Calculations on CdY₄Br₁₂ in C2/m with r2SCAN+rVV10 with independent particles and HSE06's gap yield an electronic permittivity by independent particles of 3.93, a spread of the onset of absorption between polarisations of 2.22 eV, a limiting solar efficiency of a film 500 nm thick of 18.6 % and an absorption coefficient at 589 nm of 8.55 per μm.
Calculations on CaBr₂O₄ in C2/m (gap: HSE06, wavelength: 589, thickness: 500) with r2SCAN with independent particles and HSE06's gap yield an electronic permittivity by independent particles of 3.98.
With r2SCAN+rVV10 with independent particles and HSE06's gap, we obtain for alpha-thorium chloride an electronic permittivity by independent particles of 3.69, a Abbe number of 34.3, a spread of the onset of absorption between polarisations of 0.02 eV, a limiting solar efficiency of a film 500 nm thick of 0.0 % and an absorption coefficient at 589 nm of 0.00 per μm.
With an independent-particle absorption spectrum (r2SCAN+D4, shifted to HSE06's gap), we obtain for ScSI in Pmmn an electronic permittivity by independent particles of 5.46, a long-wave birefringence by independent particles of 0.140, a long-wave refractive index by independent particles of 2.34, a Abbe number of 8.5 and a theoretical height of the onset of absorption above the band gap of 0.19 eV.
With r2SCAN with independent particles and G0W0's gap, we obtain for InLaO₂ in R3̄m an electronic permittivity by independent particles of 6.59.
Calculations on MgCuBO₃ in P2₁/m with r2SCAN+rVV10 with independent particles and HSE06's gap yield an electronic permittivity by independent particles of 4.03, a spread of the onset of absorption between polarisations of 1.42 eV, a limiting solar efficiency of a film 500 nm thick of 2.1 % and an absorption coefficient at 589 nm of 0.00 per μm.
Calculations on SnF₃ in R3̄ with r2SCAN with independent particles and HSE06's gap yield an electronic permittivity by independent particles of 2.60, a Abbe number of 24.1, a spread of the onset of absorption between polarisations of 0.14 eV and an absorption coefficient at 589 nm of 0.00 per μm.
Calculations on delafossite copper(I) gallium oxide with r2SCAN+rVV10 with independent particles and HSE06's gap yield an electronic permittivity by independent particles of 4.59, a spread of the onset of absorption between polarisations of 0.05 eV, a limiting solar efficiency of a film 500 nm thick of 0.0 % and an absorption coefficient at 589 nm of 0.00 per μm.
Calculations on RbScS2 in R-3m with an independent-particle absorption spectrum (r2SCAN+rVV10, shifted to HSE06's gap) yield an electronic permittivity by independent particles of 5.08, a long-wave birefringence by independent particles of 0.119, a long-wave refractive index by independent particles of 2.25, a Abbe number of 12.8, a spread of the onset of absorption between polarisations of 0.03 eV and a theoretical height of the onset of absorption above the band gap of 0.92 eV.
Calculations on ZnRb₂O₂ in I4/mmm with r2SCAN+rVV10 with independent particles and HSE06's gap yield an electronic permittivity by independent particles of 2.89, a Abbe number of 25.8, a spread of the onset of absorption between polarisations of 0.03 eV and an absorption coefficient at 589 nm of 0.00 per μm.
With r2SCAN+rVV10 with independent particles and HSE06's gap, we obtain for WCu₂Te₄ in I4̄2m an electronic permittivity by independent particles of 11.50, a spread of the onset of absorption between polarisations of 0.41 eV and an absorption coefficient at 589 nm of 29.73 per μm.
With r2SCAN with independent particles and HSE06's gap, we obtain for pyrochlore yttrium dititanate an electronic permittivity by independent particles of 4.75, a Abbe number of 24.4, a spread of the onset of absorption between polarisations of 0.00 eV and an absorption coefficient at 589 nm of 0.00 per μm.
Calculations on disodium peroxide (Na₂O₂) in P6̄2m with r2SCAN+rVV10 with independent particles and HSE06's gap yield an electronic permittivity by independent particles of 2.33, a Abbe number of 49.6, a spread of the onset of absorption between polarisations of 1.08 eV and an absorption coefficient at 589 nm of 0.00 per μm.
Calculations on HgGaAsS in R3m (gap: own, wavelength: 589, thickness: 500) with r2SCAN with independent particles and r2SCAN's gap yield an electronic permittivity by independent particles of 10.81.
With an independent-particle absorption spectrum (r2SCAN, shifted to HSE06's gap), we obtain for CdCaO₂ in P4/mmm an electronic permittivity by independent particles of 4.21, a long-wave birefringence by independent particles of 0.006, a long-wave refractive index by independent particles of 2.05, a spread of the onset of absorption between polarisations of 0.10 eV and a theoretical height of the onset of absorption above the band gap of 1.05 eV.
With r2SCAN+rVV10 with independent particles and HSE06's gap, we obtain for Li2BeO2 in P-3m1 (gap: HSE06, wavelength: 589, thickness: 500) an electronic permittivity by independent particles of 3.01.
Calculations on SnAl₂CdSb₄ in I4̄2m with r2SCAN+rVV10 with independent particles and r2SCAN+rVV10's gap yield an electronic permittivity by independent particles of 13.18 and a spread of the onset of absorption between polarisations of 0.18 eV.
As measured, BaSnO3 (Pm-3m) has an electronic permittivity of 3.39 (cubic perovskite, single crystal). Calculations on cubic barium metastannate with r2SCAN with independent particles and G0W0's gap yield an electronic permittivity by independent particles of 3.87, a Abbe number of 29.7, a spread of the onset of absorption between polarisations of 0.00 eV, a limiting solar efficiency of a film 500 nm thick of 1.3 % and an absorption coefficient at 285 nm of 7.57 per μm.
Calculations on cotunnite-type tin dichloride in Pnma with r2SCAN+rVV10 with independent particles and HSE06's gap yield an electronic permittivity by independent particles of 4.84, a Abbe number of 17.6, a spread of the onset of absorption between polarisations of 0.25 eV, a limiting solar efficiency of a film 500 nm thick of 0.0 % and an absorption coefficient at 589 nm of 0.00 per μm.
With r2SCAN+rVV10 with independent particles and HSE06's gap, we obtain for KScO2 in R-3m an electronic permittivity by independent particles of 3.44, a Abbe number of 41.8, a spread of the onset of absorption between polarisations of 0.01 eV, a limiting solar efficiency of a film 500 nm thick of 0.0 % and an absorption coefficient at 589 nm of 0.00 per μm.
Calculations on WNbTlO₆ in Ima2 (gap: HSE06, wavelength: 589, thickness: 500) with r2SCAN with independent particles and HSE06's gap yield an electronic permittivity by independent particles of 4.82.
Calculations on UIn₂Ba₃O₉ in P3̄m1 with r2SCAN+rVV10 with independent particles and HSE06's gap yield an electronic permittivity by independent particles of 4.07, a Abbe number of 30.9, a spread of the onset of absorption between polarisations of 0.15 eV, a limiting solar efficiency of a film 500 nm thick of 0.7 % and an absorption coefficient at 589 nm of 0.00 per μm.
With r2SCAN+rVV10 with independent particles and HSE06's gap, we obtain for SbAsP₂ in Cm an electronic permittivity by independent particles of 17.00, a spread of the onset of absorption between polarisations of 0.61 eV, a limiting solar efficiency of a film 500 nm thick of 18.0 % and an absorption coefficient at 589 nm of 19.08 per μm.
Calculations on ZnBaSbH in P3m1 with r2SCAN with independent particles and r2SCAN's gap yield an electronic permittivity by independent particles of 10.32 and a spread of the onset of absorption between polarisations of 0.28 eV.
Calculations on K2PdC2 in Immm (gap: HSE06, wavelength: 589, thickness: 500) with r2SCAN with independent particles and HSE06's gap yield an electronic permittivity by independent particles of 5.13.
With r2SCAN+rVV10 with independent particles and HSE06's gap, we obtain for germanium disulphide (GeS₂) in Pmc2₁ an electronic permittivity by independent particles of 5.66, a spread of the onset of absorption between polarisations of 0.86 eV, a limiting solar efficiency of a film 500 nm thick of 6.7 % and an absorption coefficient at 589 nm of 0.00 per μm.
With an independent-particle absorption spectrum (r2SCAN, shifted to HSE06's gap), we obtain for CuPt-ordered Ga2AsP in R3m an electronic permittivity by independent particles of 9.66, a long-wave birefringence by independent particles of 0.002, a long-wave refractive index by independent particles of 3.11, a spread of the onset of absorption between polarisations of 0.01 eV and a theoretical height of the onset of absorption above the band gap of 0.23 eV.
With r2SCAN with independent particles and HSE06's gap, we obtain for thallium bismuth diselenide (TlBiSe₂) in R3̄m (gap: HSE06, wavelength: 589, thickness: 500) an electronic permittivity by independent particles of 15.61.
With r2SCAN+rVV10 with independent particles and r2SCAN+rVV10's gap, we obtain for TaCu₂KS₄ in P2 (gap: own, wavelength: 589, thickness: 500) an electronic permittivity by independent particles of 5.65.
With r2SCAN+rVV10 with independent particles and HSE06's gap, we obtain for NaSbSe2 in C2/c an electronic permittivity by independent particles of 10.29, a spread of the onset of absorption between polarisations of 0.78 eV, a limiting solar efficiency of a film 500 nm thick of 22.3 % and an absorption coefficient at 589 nm of 12.67 per μm.
With r2SCAN with independent particles and optB86b-vdW's gap, we obtain for germanium monoarsenide (GeAs) in P2/m an electronic permittivity by independent particles of 13.27 and a spread of the onset of absorption between polarisations of 0.29 eV.
Calculations on diniobium pentoxide (Nb₂O₅) in P2/m with r2SCAN with independent particles and HSE06's gap yield an electronic permittivity by independent particles of 5.56, a Abbe number of 18.8, a spread of the onset of absorption between polarisations of 0.06 eV, a limiting solar efficiency of a film 500 nm thick of 0.0 % and an absorption coefficient at 589 nm of 0.00 per μm.